Computed values

According to PBEsol+D3(BJ), a neutral Cd-on-Te antisite (next to 1 Cd and 3 Zn) in CdZnTe2 in R3m (28-atom cell) (remark: doubtful: a missing or small moment may come from starting with too little spin, or none) has a net spin moment of the cell of 0.000 μB and a largest spin moment on one atom of 0.000 μB.
At the r²SCAN level, the Bi_Mg defect in La4MgOS6 in P6_3mc (1/4 substitution) shows a net spin moment of the cell of 1 μB and a largest spin moment on one atom of 0.171 μB.
According to r²SCAN, the In_Cd defect (site 2 of 5) in Cd5ZnS5Se in P3m1 (1/20 substitution) (remark: doubtful: the moment doesn't fit the electron count, so bands are partly filled on this k-mesh) has a net spin moment of the cell of 0.778 μB and a largest spin moment on one atom of 0.097 μB.
At the SCAN level, Bi substituting for Sn in BaSnF4 in P4/nmm (1 in 4) (remark: doubtful) shows a net spin moment of the cell of 0.333 μB and a largest spin moment on one atom of 0.133 μB.
At the PBEsol level, the neutral Va_Si defect (site 1 of 4) in ordered Sn0.0625Ge0.0625Si0.875 in P-4m2 (32-atom supercell) (remark: doubtful: the moment doesn't fit the electron count, so bands are partly filled on this k-mesh) shows a net spin moment of the cell of 0.578 μB and a largest spin moment on one atom of 0.090 μB.
At the AM05 level, the Nb_Zr defect (site 1 of 2) in ordered Hf0.25Zr0.75O2 in P-42m (1/6 substitution) shows a net spin moment of the cell of 1 μB and a largest spin moment on one atom of 0.727 μB.
According to PBE, Ti substituting for Sc (site 2 of 2) in Y3Sc2In3N8 in Pm (1 in 4) (remark: doubtful: the moment doesn't fit the electron count, so bands are partly filled on this k-mesh) has a net spin moment of the cell of 0.572 μB and a largest spin moment on one atom of 0.094 μB.
At the r2SCAN+D3(BJ) level, the Cd_Al defect (next to 1 Al and 3 S) in a sheet of ordered AlSe0.5S0.5 (12.5% Cd doping) shows a net spin moment of the cell of 1 μB and a largest spin moment on one atom of 0.095 μB.